hexagonal IrFe3Y2 (P63/mmc)
functional: r2SCAN
quadrupole coupling size (Ir): 361 MHz
highest NQR line (Ir): 181 MHz

CaIr2Ge2 (I4/mmm)
functional: r2SCAN
quadrupole coupling size (Ir): 75.4 MHz
highest NQR line (Ir): 37.7 MHz

tetragonal IrCoCaAs2 (I-4m2)
functional: r2SCAN
quadrupole coupling size (Co): 7.30 MHz
highest NQR line (Co): 1.56 MHz
field gradient Vzz (Ir): 3.47 ×10²¹ V/m²
field gradient's asymmetry (Ir): 0.32
quadrupole coupling size (Ir): 68.6 MHz
highest NQR line (Ir): 34.8 MHz

tetragonal Ga7IrBa2 (P-4m2)
functional: r2SCAN
quadrupole coupling size (Ir): 290 MHz
highest NQR line (Ir): 145 MHz

tetragonal Ir2CsSb2 (I4/mmm)
functional: r2SCAN+rVV10
quadrupole coupling size (Ir): 252 MHz
highest NQR line (Ir): 126 MHz

tetragonal Pt2RuHf (P4/mmm)
functional: r2SCAN
quadrupole coupling size (Ru): 35.2 MHz
highest NQR line (Ru): 10.6 MHz
field gradient Vzz (Pt): 6.52 ×10²¹ V/m²
field gradient's asymmetry (Pt): 0.10

Gd2HgPb3 (Cmmm)
functional: r2SCAN
quadrupole coupling size (Hg): 116 MHz
highest NQR line (Hg): 63.7 MHz

orthorhombic Zn2IrTa (Pmmn)
functional: r2SCAN
quadrupole coupling size (Ir): 412 MHz
highest NQR line (Ir): 209 MHz

rhombohedral AuNi2CoSc4 (R-3m)
functional: r2SCAN
quadrupole coupling size (Ni): 0.436 MHz
highest NQR line (Ni): 0.218 MHz
field gradient Vzz (Au): -5.33 ×10²¹ V/m²
field gradient's asymmetry (Au): 0.00
quadrupole coupling size (Au): 70.4 MHz
highest NQR line (Au): 35.2 MHz

rhombohedral Zn3IrMg2 (R-3m)
functional: r2SCAN
quadrupole coupling size (Ir): 144 MHz
highest NQR line (Ir): 72.1 MHz

hexagonal Pb3Pt2PdLa3 (P-62m)
functional: r2SCAN
quadrupole coupling size (Pd): 4.74 MHz
highest NQR line (Pd): 1.42 MHz
field gradient Vzz (Pt): 33.6 ×10²¹ V/m²
field gradient's asymmetry (Pt): 0.00

Mn2AuGa (P4/mmm)
functional: r2SCAN
quadrupole coupling size (Au): 37.6 MHz
highest NQR line (Au): 18.9 MHz